Computed values

Within SOGGA, substitutional P on the Bi site (site 1 of 2) in AsBi2SbSc4 (P2/m, monoclinic) (1 in 8) (remark: doubtful: it includes the strain energy of another functional's geometry) is found to have a substitution energy of -0.78 eV.
Substitutional Au on the Ge site in full-Heusler Co2GeMn (1 in 8) was studied in SevenNet-0 (machine-learned potential), where its substitution energy equals 1.73 eV.
Substitutional Pd on the Ni site (next to 3 Cr and 9 Ni) in CrNi5 (P-62m, hexagonal) (1 in 30) was studied in r2SCAN, where its substitution energy equals 0.20 eV.
S substituting for Te (next to 1 Ag and 3 Ga) in AgGaTe2 (R3m) (1 in 14) was studied in r2SCAN-L (remark: doubtful: it includes the strain energy of another functional's geometry), where its substitution energy equals 0.02 eV.
Substitutional Ni on the vanadium site in tetragonal O4V2Zn (1 in 8) was studied in HSE06 (remark: not the ground state), where its substitution energy equals 2.73 eV.
Substitutional Mn on the Ir site (4-fold site) in CuIr3La2P4 (C222, orthorhombic) (1 in 9) was studied in r2SCAN, where its substitution energy equals -0.12 eV.
Sn substituting for In (site 1 of 3) in ScIn3GaN5 (R3m) (1 in 9) was studied in PET-MAD-S 1.6+D3(BJ) (machine-learned potential), where its substitution energy equals -0.34 eV.
Within LDA, substitutional In on the Ga site in GaNiSn (F-43m, cubic) (1 in 8) (remark: doubtful: it includes the strain energy of another functional's geometry) is found to have a substitution energy of 0.33 eV.
Mg substituting for Al (3-fold site) in BaSr4InAl5 (P-6m2) (1 in 20) was studied in LDA (remark: doubtful: it includes the strain energy of another functional's geometry), where its substitution energy equals 0.58 eV.
Substitutional Cu on the Co site in CoFeMn6 (P4/mmm, tetragonal) (1 in 4) was studied in PBEsol (remark: doubtful), where its substitution energy equals 0.63 eV.
Within PET-OMat-S (machine-learned potential), substitutional Au on the Bi site in Bi3Pd3Sb (R-3, rhombohedral) (1 in 12) is found to have a substitution energy of 0.28 eV.
Substitutional Nb on the Ti site in Al16Pt7Ti6 (Fm-3m, cubic) (1 in 6) was studied in r2SCAN, where its substitution energy equals 0.36 eV.